DFT results

| Formula | Space group | System | Method | Remark | Result |
|---|---|---|---|---|---|
| Rb3NaIrO6 | R-3c | 193Ir Mössbauer spectrum | r2SCAN | - | Ir quadrupole splitting -5.27 mm/s; electric field gradient Vzz at Ir -34.2 ×10²¹ V/m²; EFG asymmetry parameter η at the Ir site 0.01 |
| V8BaO21 | P-1 | F-on-O substitution (F_O), Wyckoff site 2i, x = 0.32, y = 0.69, z = 0.74 | r²SCAN with HSE06 band edges | further charges may be stable | (+1/0) thermodynamic transition level above the valence band edge 2.37 eV |
| AgMnCaP | P4/nmm | - | r²SCAN + SOC | - | local orbital moment on Mn for spin quantisation along the c axis 0.012 Bohr magnetons; orbital magnetic moment of manganese with spins along the a axis 0.018 Bohr magnetons |
| TaCoSr3O7 | Aea2 | - | r²SCAN+U | - | net spin moment 0.0 μB per atom |
| CuPt-ordered Ga0.5Al0.5As | R3m | native Al interstitial (Al_i) | HSE06 | - | (+3/+1) thermodynamic transition level above the valence band edge 0.36 eV; (+3/+1) thermodynamic transition level below the conduction band edge 1.35 eV |
| La3CuO | Cmcm | - | r2SCAN | - | net spin moment 0.0 μB per atom |
| OsSrO3 | C2/m | - | r2SCAN | - | electric field gradient Vzz at Os 68.1 ×10²¹ V/m²; EFG asymmetry parameter η at the Os site 0.03 |
| CuFeCaC | P4/nmm | - | r²SCAN + SOC | - | orbital magnetic moment of iron with spins along the a axis 0.033 Bohr magnetons |